Simulation summary

rhombohedral In3BPSb3 (R3m); SG4; atomic volume 27.7 Å3/atom